formula & symmetry & system & experimental value & theory & remark & calculated E_gap [eV] \\
\hline
RuPS & P2₁/c, no. 14 & (100) surface, 10.7 Å film & - & HISS+SOC & - & 1.1 \\
NdTe2 & P4/nmm & - & band gap 0.48 eV & hybrid DFT (HSE06) & - & 0.0 \\
Ir₂PdGa₃ & P4/mmm, no. 123 & (110) surface, 4.1 Å film & - & DFT (r2SCAN) & - & 0.0 \\
nickel bismuthide & Cmcm, no. 63 & (100) surface, 7.4 Å film & bulk NiBi (B8_1, P63/mmc): band gap 0 eV (a metal, no gap) & MS-PBEl & - & 0.0 \\
La2Pd6Al & P-3m1 & (10-10) surface, 14.9 Å film & - & HSE12s & - & 0.0 \\
CaLaAgSe₃ & P2₁/m, no. 11 & - & - & N12-SX & - & 1.6 \\
RuPt₂Al₄ & R3̄m, no. 166 & (101̄1) surface, 10.8 Å film & - & hybrid DFT (HSE06) & - & 0.0 \\
La₂Zn₆Ge₃ & P6̄2m, no. 189 & (101̄0) surface, 6.6 Å film & - & hybrid DFT (HSE06) & - & 0.0 \\
BeCu₂I₄ & I4̄2m, no. 121 & - & - & HISS+SOC & - & 3.9 \\
Mn₈N & Fm3̄m, no. 225 & - & - & DFT (r2SCAN) & doubtful & 0.0 \\
MgTl₂Cl₄ & C2/m, no. 12 & - & - & SCAN & - & 3.7 \\
CaAu₂GaAl & I4̄m2, no. 119 & (100) surface, 8.3 Å film & - & r2SCAN+SOC & - & 0.0 \\
Co₂Pt & I4/mmm, no. 139 & - & - & hybrid DFT (HSE06) & - & 0.0 \\
MgRhIn₂ & Cmcm, no. 63 & - & - & HSEsol & - & 0.0 \\
Rh2Au3Zn4 & P-3m1 & (0001) surface, 8.2 Å film & - & hybrid DFT (HSE06) & - & 0.0 \\
NbMoO₄ & I4̄m2, no. 119 & (100) surface, 4.0 Å film & - & HSE12s+SOC & - & 0.0 \\